First-principles data

Crystal	System	Method	Remark	Result
amorphous ternary oxide containing gallium and zinc in a mole ratio of 2 to 1	Ga atom (bonded to 4 O; 2.86 Å from the defect) at interstitial H (charge -1; as a hydroxyl; nearest metals Ga at 2.4 Å, Zn at 2.5 Å, Ga at 2.7 Å, Zn at 2.8 Å and Ga at 2.9 Å)	r²SCAN	such values missed their lab check; a learned potential made the glass; metals trap two of the electrons; includes a lasting rearrangement of the glass	⁷¹Ga quadrupolar coupling constant C_Q 13.2 MHz; quadrupolar asymmetry 0.72
amorphous ternary oxide containing indium and gallium in a mole ratio of 1 to 5	Ga atom (neighbours O at 1.85, 1.87 and 1.89 Å; H at 1.56 Å; nearest metal Ga at 3.05 Å; 1.56 Å from the defect) at an O vacancy holding one H (charge -1; as H on metal; the missing O was bonded to 1 In and 2 Ga; nearest metals Ga at 1.7 Å, In at 1.8 Å, Ga at 2.2 Å, Ga at 3.2 Å and Ga at 3.3 Å)	r²SCAN	such values missed their lab check; a learned potential made the glass; metals trap two of the electrons, and in HSE06 such forms are almost never as stable as charge +1	⁷¹Ga quadrupolar coupling constant C_Q -22.5 MHz; quadrupolar asymmetry 0.29
amorphous Ga2O3	Ga atom (bonded to 4 O at 1.82 to 1.94 Å), defect-free, quenched sample 7	LAK on r2SCAN geometries	such values missed their lab check; a learned potential made the glass	⁷¹Ga quadrupolar coupling constant C_Q 15.6 MHz
amorphous ternary oxide containing indium and gallium in a mole ratio of 1 to 1	Ga atom (bonded to 4 O; to 5 O without the defect; 3.49 Å from the defect) at interstitial H (charge -1; as a hydroxyl; nearest metals Ga at 2.6 Å, In at 2.6 Å, In at 2.6 Å, Ga at 3.1 Å and In at 3.2 Å)	r²SCAN	such values missed their lab check; a learned potential made the glass; it may ionize in a larger cell; metals trap two of the electrons, and in HSE06 such forms are almost never as stable as charge +1; includes a lasting rearrangement of the glass	⁷¹Ga quadrupolar coupling constant C_Q -21.5 MHz; quadrupolar asymmetry 0.58
amorphous In-Ga-Zn oxide (In:Ga:Zn = 2:3:1)	Ga atom (bonded to 4 O; 3.90 Å from the defect) at interstitial H (charge -1; as a hydroxyl; nearest metals In at 2.6 Å, Ga at 2.8 Å, In at 2.9 Å, Ga at 3.0 Å and In at 3.1 Å)	HSE06 on r2SCAN geometries	such values missed their lab check; a learned potential made the glass; metals trap two of the electrons, and in HSE06 such forms are almost never as stable as charge +1; includes a lasting rearrangement of the glass	⁷¹Ga quadrupolar coupling constant C_Q 14.7 MHz
amorphous ternary oxide containing gallium and zinc in a mole ratio of 5 to 1	Ga atom (bonded to 4 O; 3.36 Å from the defect) at an O vacancy with one H 2.4 Å away (charge -1; as H on metal; the missing O was bonded to 3 Ga; the metals nearest to the vacant site are Ga at 1.5 Å, Ga at 1.7 Å, Ga at 2.1 Å, Ga at 3.1 Å and Zn at 3.4 Å)	LAK on r2SCAN geometries	such values missed their lab check; a learned potential made the glass; metals trap two of the electrons	⁷¹Ga quadrupolar coupling constant C_Q 7.4 MHz
amorphous ternary oxide containing indium and gallium in a mole ratio of 1 to 2	Ga atom (bonded to 4 O at 1.77 to 1.92 Å), melt-quench model no. 8, without defects	LAK on r2SCAN geometries	such values missed their lab check; a learned potential made the glass	⁷¹Ga quadrupolar coupling constant C_Q 22.5 MHz
amorphous In-Ga-Zn oxide (In:Ga:Zn = 1:4:1)	Ga atom (bonded to 4 O; 3.21 Å from the defect) at interstitial H (charge -1; as H on metal; nearest metals In at 1.8 Å, In at 3.0 Å, Ga at 3.1 Å, Ga at 3.2 Å and Ga at 3.2 Å)	r²SCAN	such values missed their lab check; a learned potential made the glass; usually not the lowest form at this charge; includes a lasting rearrangement of the glass	⁷¹Ga quadrupolar coupling constant C_Q 27.7 MHz; quadrupolar asymmetry 0.48
amorphous ternary oxide containing gallium and zinc in a mole ratio of 1 to 1	Ga atom (bonded to 4 O at 1.81 to 1.88 Å) (the lower in coupling of 2 such), melt-quench model no. 7, without defects	r2SCAN with semicore states	such values missed their lab check; a learned potential made the glass; the sign means little, as η is near 1	⁷¹Ga quadrupolar coupling constant C_Q -10.5 MHz
amorphous indium gallium zinc oxide with an atomic ratio of In:Ga:Zn = 3:2:1	Ga atom (bonded to 6 O; 3.74 Å from the defect) at an O vacancy holding one H (charge -1; as H on metal; the missing O was bonded to 2 In, 1 Ga and 1 Zn; nearest metals Ga at 1.9 Å, Zn at 2.1 Å, In at 2.2 Å, In at 2.4 Å and In at 3.6 Å)	HSE06 on r2SCAN geometries	such values missed their lab check; a learned potential made the glass; it may ionize in a larger cell; metals trap two of the electrons, and in HSE06 such forms are almost never as stable as charge +1	⁷¹Ga quadrupolar coupling constant C_Q 15.0 MHz